Relaxed structures from a DFT study of V on Si's site at the C core of the 30° Shockley partial in SiC (F-43m)

They can include metastable forms and reference structures, such as a clean host or a free molecule. Learned potentials proposed many of the starting structures, and made any amorphous part.

The defect in the dipole's cell (C288Si287V, net moment 1 μB), relaxed in r2SCAN:
576
Lattice="16.4965 -15.1155 0.7512 15.6266 15.1155 -0.6638 0 0 12.3218" pbc="T T T"
C 9.608 7.231 -0.275
Si 20.342 5.346 -0.167
C 20.323 7.225 -0.173
Si 11.405 7.854 -0.19
Si 22.092 7.86 -0.228
C 11.424 9.748 -0.169
C 16.856 2.197 -0.053
Si 13.277 2.827 -0.087
Si 18.619 2.83 -0.079
C 13.227 4.711 -0.142
C 18.574 4.714 -0.124
Si 15.007 5.337 -0.122
C 14.989 7.224 -0.133
Si 16.768 7.85 -0.129
C 16.771 9.735 -0.105
Si 13.22 10.37 -0.108
Si 18.548 10.36 -0.124
C 18.566 12.243 -0.073
Si 16.937 0.311 0.033
C 13.268 12.261 -0.038
Si 15.067 12.897 -0.02
C 9.969 -0.351 0.134
Si 11.668 0.304 0.052
C 13.502 -2.836 0.171
Si 9.986 -2.248 0.24
Si 20.633 -2.187 0.178
C 22.518 -5.327 0.313
C 24.321 -2.759 0.332
Si 8.253 -4.814 0.368
Si 24.314 -4.679 0.385
C 8.272 -2.992 0.365
C 6.463 -5.392 0.453
Si 4.701 -2.24 0.543
C 4.722 -0.349 0.644
Si 26.149 -2.173 0.651
Si 3.038 0.316 0.735
C 31.681 -0.322 0.841
Si 29.927 0.317 0.894
C 3.21 2.209 0.896
C 26.303 -0.285 0.953
Si 5.023 2.817 0.954
C 5.09 4.715 1.046
Si 26.523 2.894 1.135
C 26.545 4.766 1.168
Si 6.894 5.334 1.17
Si 8.708 7.876 1.238
C 7.361 -0.496 1.261
C 8.789 2.171 1.297
C 24.752 2.348 1.256
C 10.533 4.709 1.326
Si 22.995 5.388 1.286
C 22.984 7.255 1.295
Si 10.578 2.82 1.396
Si 21.272 2.846 1.401
C 15.906 4.71 1.427
C 21.236 4.728 1.364
Si 12.321 5.338 1.381
Si 17.679 5.339 1.416
C 12.308 7.228 1.364
C 17.659 7.223 1.407
Si 19.434 7.85 1.378
Si 14.096 7.853 1.404
C 14.107 9.742 1.431
C 19.431 9.73 1.398
Si 15.893 10.369 1.446
C 23.088 -0.309 1.49
C 14.184 2.195 1.477
C 19.517 2.205 1.466
Si 15.954 2.825 1.475
C 15.933 12.259 1.508
Si 17.719 12.893 1.495
C 12.526 -0.325 1.627
C 17.846 -0.318 1.585
Si 8.993 0.273 1.602
Si 14.282 0.309 1.587
Si 19.601 0.32 1.552
Si 24.728 0.529 1.591
C 14.399 -12.903 1.69
Si 16.181 -12.273 1.668
C 16.229 -10.382 1.728
Si 18.015 -9.755 1.738
Si 16.22 -4.719 1.739
C 16.174 -2.834 1.691
Si 12.61 -2.21 1.711
Si 17.943 -2.203 1.685
Si 12.69 -9.737 1.778
C 12.691 -7.857 1.797
C 18.031 -7.864 1.762
Si 14.465 -7.231 1.765
Si 19.819 -7.237 1.796
C 14.446 -5.347 1.754
C 19.811 -5.346 1.779
Si 10.888 -4.735 1.819
Si 21.597 -4.71 1.827
C 10.856 -2.853 1.786
C 21.557 -2.821 1.763
Si 7.357 -2.302 1.844
Si 23.334 -2.158 1.784
C 23.41 -7.872 1.906
Si 9.136 -7.247 1.897
C 9.125 -5.379 1.91
C 25.22 -5.328 1.962
Si 5.576 -4.764 2.008
C 5.588 -2.892 2.035
Si 27.027 -4.725 2.111
Si 5.77 0.263 2.097
C 27.066 -2.832 2.187
Si 28.884 -2.216 2.261
C 2.187 -0.327 2.274
Si 0.44 0.314 2.324
C 29.03 -0.322 2.414
Si 27.297 0.324 2.503
C 5.895 2.124 2.468
C 27.377 2.225 2.645
C 7.827 4.728 2.729
Si 25.661 5.386 2.731
V 7.787 2.731 2.849
Si 23.891 2.948 2.825
C 23.877 4.8 2.815
Si 9.622 5.333 2.837
C 9.618 7.24 2.806
C 22.164 2.225 2.941
C 13.223 4.707 2.94
Si 20.344 5.349 2.913
C 14.989 7.224 2.948
C 20.324 7.23 2.907
Si 11.41 7.86 2.891
Si 22.095 7.867 2.851
C 11.424 9.755 2.912
Si 22.224 0.332 3.041
C 11.49 2.182 2.976
C 16.858 2.197 3.026
Si 13.272 2.819 2.996
Si 18.621 2.831 3.001
C 18.576 4.715 2.956
Si 15.005 5.336 2.96
Si 16.77 7.851 2.952
C 16.778 9.74 2.976
Si 13.219 10.374 2.974
Si 18.559 10.366 2.956
C 13.26 12.265 3.045
C 18.6 12.257 3.006
C 15.193 -0.321 3.132
C 20.487 -0.31 3.119
Si 11.588 0.3 3.142
Si 16.946 0.312 3.112
Si 15.058 12.898 3.063
C 17.054 -12.905 3.198
Si 18.848 -12.277 3.206
C 13.512 -2.841 3.25
C 18.854 -2.832 3.25
Si 15.272 -2.206 3.219
C 9.795 -0.35 3.232
Si 13.528 -12.266 3.251
C 13.566 -10.376 3.302
C 18.903 -10.385 3.278
Si 20.699 -9.763 3.329
Si 15.346 -9.749 3.279
C 15.354 -7.861 3.301
Si 17.135 -7.234 3.3
C 11.786 -5.358 3.343
C 17.12 -5.347 3.288
Si 13.553 -4.723 3.296
Si 18.901 -4.719 3.303
Si 9.946 -2.224 3.321
Si 20.629 -2.194 3.264
C 10.032 -7.866 3.41
C 20.72 -7.865 3.35
Si 11.802 -7.236 3.35
Si 22.515 -7.237 3.425
C 22.522 -5.328 3.396
C 24.331 -2.749 3.409
C 6.456 -5.374 3.534
Si 8.218 -4.736 3.454
Si 24.318 -4.676 3.465
C 8.18 -2.818 3.455
Si 4.767 -2.246 3.624
Si 26.179 -2.185 3.729
C 4.944 -0.355 3.713
Si 3.144 0.301 3.805
C 31.654 -0.323 3.928
C 26.42 -0.318 4.045
Si 29.906 0.318 3.986
Si 24.774 0.527 3.956
C 3.247 2.196 3.986
Si 5.059 2.81 4.034
C 5.105 4.708 4.121
Si 26.537 2.902 4.221
C 26.55 4.771 4.25
C 24.781 2.342 4.342
Si 6.91 5.316 4.258
Si 8.712 7.875 4.318
C 10.523 4.689 4.412
C 21.234 4.729 4.445
Si 22.993 5.391 4.373
C 12.305 7.222 4.444
C 22.982 7.257 4.375
C 8.821 2.075 4.514
C 19.513 2.205 4.546
Si 10.571 2.787 4.493
Si 21.268 2.847 4.484
C 15.906 4.71 4.508
Si 12.314 5.329 4.463
Si 17.68 5.339 4.496
C 17.659 7.222 4.488
Si 14.094 7.85 4.485
Si 19.433 7.848 4.46
C 14.107 9.74 4.51
C 19.429 9.728 4.482
Si 15.894 10.368 4.525
C 23.197 -0.273 4.596
Si 14.286 0.308 4.65
Si 19.589 0.32 4.641
C 14.187 2.194 4.556
Si 15.956 2.825 4.555
C 15.935 12.259 4.582
Si 17.722 12.894 4.567
C 12.534 -0.329 4.676
C 17.838 -0.318 4.67
C 14.392 -12.902 4.772
Si 16.177 -12.271 4.75
C 16.228 -10.38 4.809
Si 18.015 -9.752 4.819
C 18.031 -7.861 4.843
Si 14.465 -7.23 4.847
C 14.446 -5.347 4.837
Si 16.219 -4.719 4.821
C 10.857 -2.861 4.843
C 16.172 -2.834 4.774
C 21.574 -2.809 4.843
Si 12.61 -2.214 4.779
Si 17.94 -2.203 4.768
Si 12.693 -9.734 4.86
C 12.692 -7.854 4.88
Si 19.82 -7.235 4.877
C 19.815 -5.341 4.86
Si 10.889 -4.74 4.886
Si 21.604 -4.704 4.908
Si 23.363 -2.14 4.872
Si 8.957 0.24 4.862
C 23.417 -7.885 4.993
Si 9.136 -7.25 4.958
C 9.126 -5.384 4.956
C 25.219 -5.329 5.043
Si 5.574 -4.77 5.101
Si 7.339 -2.299 5.107
Si 27.025 -4.726 5.196
C 5.578 -2.903 5.15
C 27.061 -2.834 5.281
Si 28.877 -2.21 5.35
C 2.2 -0.325 5.319
Si 0.448 0.315 5.381
Si 5.727 0.287 5.362
C 29.005 -0.315 5.517
Si 27.25 0.336 5.603
C 5.963 2.177 5.589
C 7.347 -0.494 5.691
C 27.377 2.23 5.731
C 7.812 4.667 5.843
Si 25.656 5.388 5.811
Si 7.815 2.75 5.892
Si 23.896 2.906 5.893
C 23.88 4.778 5.89
Si 9.609 5.32 5.92
C 9.609 7.228 5.886
Si 22.092 7.859 5.933
C 22.161 2.226 6.016
C 13.227 4.71 6.021
C 18.574 4.714 6.037
Si 15.007 5.337 6.04
Si 20.342 5.346 5.994
C 14.989 7.224 6.029
C 20.322 7.225 5.988
Si 11.406 7.853 5.971
Si 16.769 7.85 6.032
C 11.424 9.748 5.992
Si 18.549 10.361 6.037
Si 22.258 0.344 6.103
C 11.519 2.183 6.064
C 16.856 2.197 6.109
Si 13.283 2.824 6.08
Si 18.619 2.83 6.082
C 16.772 9.736 6.057
Si 13.22 10.37 6.053
C 18.57 12.247 6.088
C 13.268 12.261 6.123
Si 15.067 12.897 6.141
C 15.176 -0.32 6.216
C 20.503 -0.304 6.183
Si 11.676 0.296 6.217
Si 16.937 0.311 6.194
C 17.058 -12.905 6.273
Si 13.526 -12.266 6.335
Si 18.854 -12.276 6.285
C 13.501 -2.836 6.332
C 18.857 -2.83 6.328
Si 15.266 -2.205 6.301
Si 20.633 -2.187 6.339
C 9.989 -0.382 6.306
C 13.567 -10.376 6.384
C 18.906 -10.385 6.353
Si 20.704 -9.767 6.408
Si 15.345 -9.749 6.36
C 15.355 -7.861 6.382
C 20.722 -7.869 6.429
Si 11.798 -7.232 6.431
Si 17.136 -7.234 6.38
C 11.777 -5.352 6.426
C 17.122 -5.346 6.368
Si 13.547 -4.721 6.377
Si 18.903 -4.718 6.383
Si 9.994 -2.262 6.404
C 10.023 -7.853 6.491
Si 22.516 -7.241 6.507
C 22.52 -5.333 6.476
Si 8.253 -4.818 6.53
Si 24.315 -4.681 6.547
C 8.275 -2.998 6.527
C 24.321 -2.76 6.493
C 6.463 -5.393 6.614
Si 4.707 -2.235 6.707
Si 26.149 -2.174 6.812
C 4.738 -0.337 6.815
Si 3.049 0.318 6.9
C 31.682 -0.322 7.002
C 26.303 -0.286 7.114
Si 29.928 0.317 7.055
C 3.237 2.21 7.068
Si 5.06 2.821 7.126
C 5.099 4.714 7.211
Si 26.522 2.894 7.296
C 26.544 4.766 7.329
Si 6.905 5.318 7.344
C 7.37 -0.505 7.427
C 24.751 2.348 7.417
Si 22.995 5.387 7.447
Si 8.709 7.872 7.399
C 8.791 2.141 7.506
C 10.527 4.7 7.49
C 21.236 4.728 7.525
Si 12.316 5.333 7.543
C 12.305 7.224 7.526
C 22.984 7.255 7.456
Si 19.433 7.849 7.539
C 14.188 2.194 7.642
C 19.517 2.205 7.627
Si 10.571 2.807 7.556
Si 15.956 2.825 7.638
Si 21.272 2.845 7.562
C 15.906 4.71 7.589
Si 17.679 5.339 7.578
C 17.659 7.223 7.568
Si 14.093 7.851 7.566
C 14.106 9.741 7.592
C 19.431 9.73 7.559
Si 15.893 10.369 7.607
C 17.846 -0.318 7.746
C 23.088 -0.31 7.651
Si 9.004 0.264 7.75
Si 19.601 0.32 7.712
C 15.933 12.259 7.668
Si 17.72 12.894 7.655
Si 16.182 -12.272 7.83
Si 17.943 -2.203 7.846
C 12.531 -0.327 7.793
Si 14.284 0.309 7.751
Si 24.727 0.529 7.752
C 14.399 -12.903 7.852
C 16.23 -10.381 7.889
Si 18.016 -9.754 7.899
Si 12.689 -9.737 7.939
C 18.031 -7.863 7.923
Si 14.464 -7.231 7.926
C 14.446 -5.347 7.916
C 19.81 -5.346 7.94
Si 16.22 -4.719 7.9
C 16.173 -2.834 7.852
C 21.556 -2.822 7.923
Si 12.611 -2.212 7.875
Si 23.334 -2.158 7.945
C 12.69 -7.856 7.959
Si 19.819 -7.238 7.957
Si 10.889 -4.738 7.983
Si 21.597 -4.711 7.987
C 10.858 -2.859 7.954
Si 7.359 -2.306 8.006
C 23.416 -7.886 8.075
Si 9.136 -7.249 8.058
C 9.125 -5.381 8.073
C 25.22 -5.331 8.123
Si 5.576 -4.765 8.169
C 5.589 -2.893 8.198
Si 27.026 -4.727 8.271
C 27.066 -2.834 8.347
Si 5.797 0.273 8.273
Si 28.883 -2.216 8.422
C 2.189 -0.326 8.433
Si 0.441 0.315 8.484
C 29.029 -0.322 8.574
Si 27.296 0.324 8.663
C 5.987 2.154 8.66
C 27.376 2.225 8.805
C 7.812 4.665 8.923
Si 25.661 5.386 8.892
Si 7.814 2.746 8.951
Si 23.891 2.948 8.986
C 23.877 4.8 8.976
Si 9.606 5.32 9.001
C 9.608 7.228 8.967
Si 22.095 7.867 9.012
C 11.485 2.183 9.139
C 22.164 2.225 9.102
C 13.221 4.706 9.101
C 18.576 4.715 9.117
Si 15.004 5.335 9.121
Si 20.344 5.349 9.074
C 14.988 7.223 9.109
C 20.325 7.23 9.068
Si 11.404 7.854 9.052
Si 16.77 7.851 9.113
C 16.778 9.74 9.136
C 11.42 9.75 9.073
Si 13.216 10.371 9.134
Si 18.559 10.366 9.117
Si 22.224 0.332 9.202
C 16.86 2.197 9.189
Si 13.269 2.818 9.158
Si 18.622 2.831 9.162
C 13.259 12.263 9.206
C 18.6 12.257 9.167
Si 15.056 12.897 9.223
C 15.194 -0.321 9.295
C 20.487 -0.309 9.28
Si 11.586 0.302 9.305
Si 16.947 0.312 9.274
C 17.057 -12.904 9.357
Si 13.526 -12.265 9.411
Si 18.853 -12.275 9.366
C 18.904 -10.383 9.438
Si 15.345 -9.749 9.439
C 17.12 -5.346 9.448
C 13.513 -2.841 9.413
C 18.854 -2.832 9.41
Si 15.273 -2.206 9.381
Si 20.629 -2.193 9.424
C 9.792 -0.343 9.394
C 13.566 -10.376 9.463
Si 20.7 -9.762 9.492
C 15.354 -7.86 9.461
C 20.72 -7.864 9.51
Si 11.802 -7.236 9.512
Si 17.135 -7.234 9.46
C 11.787 -5.358 9.507
Si 13.553 -4.723 9.458
Si 18.901 -4.719 9.463
Si 9.944 -2.22 9.484
C 10.032 -7.866 9.572
Si 22.515 -7.237 9.586
C 22.521 -5.328 9.555
Si 8.218 -4.736 9.616
Si 24.318 -4.677 9.625
C 8.18 -2.819 9.618
C 24.331 -2.749 9.57
C 6.456 -5.375 9.695
Si 4.767 -2.244 9.783
Si 26.179 -2.186 9.89
C 4.945 -0.35 9.871
Si 3.143 0.302 9.963
C 31.652 -0.323 10.087
Si 29.904 0.317 10.145
Si 24.774 0.527 10.117
C 3.254 2.198 10.141
C 26.419 -0.318 10.206
Si 5.065 2.811 10.199
C 5.101 4.71 10.284
Si 26.537 2.902 10.382
C 26.55 4.771 10.411
Si 6.902 5.324 10.418
C 24.781 2.342 10.503
Si 22.993 5.391 10.534
C 22.983 7.257 10.536
Si 8.707 7.874 10.479
C 8.744 2.131 10.587
Si 10.55 2.797 10.641
Si 21.269 2.847 10.645
C 10.517 4.693 10.573
C 21.235 4.729 10.606
Si 12.312 5.329 10.624
C 12.303 7.222 10.605
C 17.658 7.222 10.648
Si 14.093 7.849 10.645
Si 19.433 7.848 10.62
C 19.428 9.727 10.643
C 14.186 2.195 10.716
C 19.514 2.205 10.708
Si 15.956 2.825 10.716
C 15.906 4.71 10.668
Si 17.68 5.338 10.657
C 14.106 9.74 10.671
Si 15.893 10.368 10.686
C 15.934 12.258 10.742
Si 17.72 12.894 10.726
C 12.532 -0.327 10.839
C 17.839 -0.318 10.831
C 23.197 -0.273 10.757
Si 14.285 0.309 10.812
Si 19.59 0.32 10.802
C 14.39 -12.902 10.931
Si 16.174 -12.27 10.908
C 16.173 -2.834 10.935
Si 12.61 -2.212 10.941
Si 17.941 -2.203 10.929
C 16.226 -10.38 10.969
Si 12.693 -9.734 11.021
Si 18.013 -9.75 10.978
C 12.692 -7.855 11.042
C 18.03 -7.86 11.003
Si 14.466 -7.231 11.008
Si 19.819 -7.233 11.037
C 14.447 -5.347 10.999
C 19.814 -5.34 11.02
Si 10.888 -4.736 11.049
Si 16.22 -4.719 10.982
C 10.855 -2.854 11.007
C 21.573 -2.807 11.003
Si 23.363 -2.14 11.032
Si 8.925 0.268 10.998
Si 9.136 -7.249 11.12
C 9.126 -5.382 11.118
Si 21.603 -4.701 11.067
C 23.414 -7.882 11.152
C 25.218 -5.329 11.204
Si 5.573 -4.77 11.261
C 5.577 -2.903 11.309
Si 7.336 -2.296 11.266
Si 27.024 -4.727 11.357
C 27.06 -2.834 11.441
Si 28.877 -2.21 11.511
C 2.195 -0.325 11.476
Si 0.444 0.315 11.539
Si 5.715 0.289 11.523
C 29.005 -0.316 11.678
C 7.337 -0.487 11.848
Si 27.25 0.336 11.764
C 5.941 2.178 11.756
C 27.377 2.23 11.892
Si 7.776 2.774 12.031
C 7.802 4.683 11.997
Si 25.656 5.388 11.972
Si 23.896 2.907 12.054
C 23.881 4.779 12.051
Si 9.604 5.325 12.081
C 11.504 2.189 12.213
C 22.161 2.226 12.177
C 20.504 -0.303 12.344
Si 22.258 0.344 12.265
C 17.052 -12.905 12.429
Si 18.845 -12.275 12.436
C 15.176 -0.32 12.377
Si 13.526 -12.266 12.495
C 13.567 -10.377 12.545
C 18.901 -10.383 12.512
Si 15.345 -9.749 12.521
C 15.355 -7.861 12.543
Si 17.136 -7.234 12.541
C 17.122 -5.346 12.529
Si 13.548 -4.721 12.538
Si 18.903 -4.717 12.544
C 18.858 -2.83 12.489
Si 15.266 -2.205 12.461
Si 20.698 -9.764 12.567
C 20.719 -7.866 12.589
Si 11.798 -7.231 12.592
C 11.777 -5.351 12.586
C 10.023 -7.853 12.652
Si 22.512 -7.234 12.663
